DFT results

The band of the Hf-O stretch of OH bonded to two Hf (mixed with the skeletal bend at Hf bonded to two Cl and four O; one mode per cell) at the reacting site after the step O-HfCl3* + H2O → O-HfCl2(OH)* + HCl (earlier: HfCl4 binds at O-H and loses Cl as HCl) on hydroxylated monoclinic HfO2(-111), with 2.3 terminal OH and 2.3 bridging OH per nm² (1.3 nm² cell) was studied in GGA-PBEsol (remark: the product may have lower forms), where its d_avg of the bonds involved in the stretching mode equals 2.144 Å.

Within harmonic transition-state theory on r2SCAN+rVV10//rev-vdW-DF2, the reaction cyclo[C(CHC)CHCHCHCH]* → CHCHCHC(CH)CHC* on Rh(111) precovered with 3.0 I per nm² (supercell area of 1.01 nm²) (remark: the same calculation in rev-vdW-DF2 missed its lab check on clean surfaces' barriers; the slab's lower magnetic state isn't used) is found to have a log10(kf/s⁻¹) at 200 °C of -0.7, a log10(kf/s⁻¹) at 300 °C of 1.7, a log10(kf/s⁻¹) at 400 °C of 3.4 and a log₁₀ of the backward rate constant kb (s⁻¹) at 300 °C of 9.2.

Os_Ru at the (0001) I1 stacking fault in Ru (P6_3/mmc, hexagonal) was studied in r2SCAN meta-GGA, where its Bader charge of Os at the site nearest the fault plane equals -0.14 e, its shortest interatomic distance from Os at the site adjacent to the fault plane (closest site) equals 2.674 Å, its Bader charge on Os in the bulk-like region far from the fault equals -0.11 e, its dNN(Os) far from the fault equals 2.638 Å and its defect relaxation volume away from the fault, in the bulk-like region equals 0.5 Å^3.

Within ωB97M-V//r2SCAN+rVV10, the reaction Hf* + 4 F* + 3 SiBr4(g) → Hf vacancy + HfFBr3(g) + 3 SiFBr3(g) at a top Hf atom (originally bonded to already come out onto the surface, 6.3 Å from its site, and has 6 F) on fluorinated monoclinic HfO2(-111), with 18.3 F per nm² (in a rebuilt form of the surface, 1.31 nm² cell) (remark: r2SCAN+rVV10 missed its lab check on which materials etch; the surface has many rebuilt forms, and lower ones may exist; the surface is metastable, as it has a lower form) is found to have a net reaction energy per atom removed of 1.91 eV.

an isolated Li⁰–Xe⁰ atom pair (lowest electronic state found, classical scattering, repulsive part of the potential, vs. center-of-mass energy) was studied in scalar-relativistic PBE0 (remark: not checked against measurements), where its momentum-transfer cross section at 100 eV equals 2.52 Å², its momentum-transfer cross section at 300 eV equals 1.27 Å², its momentum-transfer cross section at 1000 eV equals 0.522 Å² and its momentum-transfer cross section at 3000 eV equals 0.206 Å².

a rock-salt MgO supercell with 4 of its 16 Mg atoms replaced by Be (one quasi-random cell, (001) film at +1% biaxial strain, space group P1, pseudocubic axes a ≤ b, single domain at 0 K and fixed strain) was studied in GGA-PBEsol (remark: the same calculation in r2SCAN+rVV10 missed its lab check; r2SCAN+rVV10 misses the rise in permittivity seen in real (Be,Mg)O films), where its min. principal dielectric constant (static) equals 9.25, its middle eigenvalue of the static dielectric tensor equals 9.99 and its highest principal value of the static permittivity tensor equals 12.0.

The etch step *OH + *OH → *O + H2O(g) (H2O forming from OH and a neighbouring OH; once the site has reacted with 2 HCl) on adsorbate-free anatase TiO2(101) (1.16 nm² supercell) was studied in RPBE//r2SCAN+rVV10 (remark: not checked against measurements), where its energy change on desorption of the gaseous product equals 0.14 eV.

Within r2SCAN with a full core hole, an O atom (of a hydroxyl; neighbours In at 2.15 Å (which has 6 O), In at 2.24 Å (5 O), In at 2.36 Å (6 O); H at 1.065 Å; 1.06 Å from the defect) at interstitial H (charge +1; as a hydroxyl; nearest metals In at 2.6 Å, In at 2.6 Å, In at 2.7 Å, In at 2.8 Å and In at 2.8 Å) in amorphous indium zinc oxide with an atomic In:Zn ratio of 1:1 (1 eV line broadening, absolute energy scale set by the measured peak of ZnO) (remark: not checked against measurements; a learned potential made the glass; includes a lasting rearrangement of the glass) is found to have a X-ray absorption cross-section σ at O K-edge peak 1 of 2 of 0.82 Mb and a σ_peak (O K-edge, 2nd of 2 peaks) of 1.34 Mb.

Within ωB97M-V/SMD//B3LYP-D4, the aqueous oxidation of the Si-Si bond of Si(OSiH3)(SiH3)2-SiH3 (a cluster model of silicon under its native oxide) by HO2⁻ (3 extra explicit H2O, [etchant] = 1 M, multistep oxidation pathway) (remark: this method missed its lab check; rough, as its top isn't a saddle) is found to have a maximum Gibbs energy rise from the reactants or any minimum to a later transition state at 25 °C of 22.2 kJ mol⁻¹ and a log10 of the pseudo-first-order Eyring rate constant per bond in s⁻¹ at 25 °C and 1 mol/L etchant of 8.9.

Within ωB97M-V//ωB97X-D3(BJ), the gas-phase dissociation Al(NMe2)2 → Al(NMe2) + NMe2 (remark: not checked against measurements) is found to have a dissociation energy at 0 K of 1.80 eV.

Within r2SCAN molecular dynamics, one impact of a neutral 5 eV Ar atom on graphite cut parallel to the (0001) plane (incidence angle 45° from the surface normal, impact parameters 1.42 and 0.43 Å to two top-layer C atoms, slab at 0 K) (remark: one trajectory, not a mean) is found to have a peak depth of the impinging Ar relative to the slab's highest atom (negative on the vacuum side) of -2.01 Å and a closest approach d_min of the incident particle to any C atom of 2.33 Å.

An O atom (of a hydroxyl; neighbours Zn at 2.11 Å (which has 4 O), In at 2.28 Å (5 O), In at 2.48 Å (5 O); H at 0.982 Å; 0.98 Å from the defect) at interstitial H (charge +1; as a hydroxyl; nearest metals In at 2.5 Å, Zn at 2.7 Å, In at 2.8 Å, Ga at 2.9 Å and In at 3.1 Å) in amorphous In-Ga-Zn-O (In:Ga:Zn = 2:1:2) was studied in LAK ΔSCF on r2SCAN geometries (remark: a learned potential made the glass; without the cell's charged background, about 0.2 eV higher per unit of positive charge), where its O 1s BE shift vs. mean O BE of the defect-free film equals 1.34 eV.

the gas-phase dissociation CClI2 → CI2 + Cl was studied in ωB97M-V//ωB97X-D3(BJ) (remark: not checked against measurements), where its dissociation energy at 0 K equals 3.18 eV.

the gas-phase ion-pair formation e⁻ + ZnH(OSiMe3) → Zn(OSiMe3)⁺ (rearranged) + H⁻ + e⁻ was studied in ωB97M-V//ωB97X-D3(BJ) (remark: not checked against measurements), where its thermodynamic threshold energy at 0 K equals 8.78 eV.

the gas-phase reaction Fe(PF3)3 → Fe(PF3)2 + PF3 was studied in PBE0-D3(BJ), where its reactant Fe-P distance to the leaving group equals 2.117 Å, its Σ(Wiberg-Mayer bond orders) to the leaving ligand equals 0.76, its relaxed force constant of the dissociating bond equals 190 N/m, its QTAIM charge of the leaving ligand in the reactant equals -0.12 e and its non-ZPE-corrected dissociation energy to fragments in their unrelaxed geometries equals 169 kJ mol⁻¹.

Within binary-encounter-Bethe (BEB) theory on Hartree-Fock orbitals with an ωB97M-V threshold, gaseous Hf(NMe2)2 (name: bis(dimethylamido)hafnium) (remark: not checked against measurements; Hartree-Fock's electronic state may differ from DFT's) is found to have a total EI cross section (50 eV) of 20.4 Å², a total EI cross section (70 eV) of 21.1 Å², a total EI cross section (100 eV) of 20.2 Å², a total EI cross section (200 eV) of 15.8 Å², a total EI cross section (500 eV) of 9.20 Å² and a total EI cross section (1000 eV) of 5.56 Å².

Within r2SCAN+rVV10//rev-vdW-DF2, SiCH3 adsorbed on W(110) (remark: the same calculation in rev-vdW-DF2 missed its lab check) is found to have an E_form (ref. CH4(g), SiH4(g), H2(g)) of -1.75 eV.

Within r2SCAN meta-GGA, an yttrium-on-tellurium substitution (Y(Te)) in paratellurite (TeO2) is found to have a number of unpaired electrons per defect of charge +2 of 1, a number of unpaired electrons per defect of charge +1 of 0.0 and a number of unpaired electrons per defect of charge -1 of 0.0.

Within B3LYP-D4/C-PCM with no outer waters, the [PtCl2(OH)4]²⁻ anion in water (octahedral coordination, spin singlet) is found to have an oxygen–hydrogen bond length for the most positive hydrogen of 0.971 Å, an E_ZPE of 144.5 kJ mol⁻¹ and a coordination number of platinum of 6.

Within scalar-relativistic r2SCAN, an isolated Sc⁰–In⁰ atom pair (lowest-energy state found, separate α and β spatial orbitals) is found to have an expectation value of S² at a separation of 0.3 Å of 0.00, an expectation value of S² at a separation of 0.35 Å of 2.00, an expectation value of S² at a separation of 0.4 Å of 2.01, an expectation value of S² at a separation of 0.45 Å of 2.01, an expectation value of S² at a separation of 0.5 Å of 2.01 and an expectation value of S² at a separation of 0.6 Å of 6.01.

Within ωB97M-V//ωB97X-D3(BJ), gaseous (CH3)3SiCHSi(CH3)3 (remark: not checked against measurements) is found to have an adiabatic electron affinity of 1.53 eV.

Within ωB97M-V without VV10//ωB97X-D3(BJ), gaseous Mo(EtCp)H2 (name: (ethylcyclopentadienyl)dihydridomolybdenum) (remark: not checked against measurements) is found to have a static electronic polarizability (αxx + αyy + αzz)/3 of 18.1 Å^3.

The germanium–vacancy complex (Ge(Ir)–Va(Ir)) in Ir (in the most stable geometry along its diffusion pathway) was studied in r2SCAN meta-GGA (remark: the same calculation in PBEsol missed its lab check), where its relaxation volume ΔV_rel equals -4.7 Å^3.

the splitting of surface-bound BO into adsorbed boron and oxygen atoms on Si-terminated tetragonal WSi2(112) was studied in harmonic transition-state theory on r2SCAN+rVV10//rev-vdW-DF2 (remark: the same calculation in rev-vdW-DF2 missed its lab check on barriers; an adsorbed atom has sunk below the surface; the surface itself rearranges; a lower path, on which other bonds change too, may exist; the barrier may be too low, as DFT didn't follow the whole path), where its log10 kb (s⁻¹ per site, unit coverages) at 300 °C equals 0.0.